First-principles data

Compound  Space group  Case  Method  Bulk elastic modulus [GPa]  observed
AsBiIn4PSb  Pm  -  PET-MAD-S 1.6 (machine-learned potential)  47  -
As4InScY2  I-4m2  -  PET-MAD-S 1.6 (machine-learned potential)  74  -
Ni5Ti  Cmmm  -  HSE06  209  -
Co3FeMnNi3  Cmmm  -  SevenNet-l3i5 (machine-learned potential)  187  -
Mo2Ta5  C2/m  -  EAM (force field)  207  -
GaRh2Sc  Cmcm  -  PBEsol  165  -
KTaO3  Pm-3m  started as Pm-3m  PBEsol  204  bulk modulus = 230 GPa
cristobalite-type GeO2  P41212  -  PET-OMat-S (machine-learned potential)  19  GeO2 (rutile type, P42/mnm): bulk modulus = 250 GPa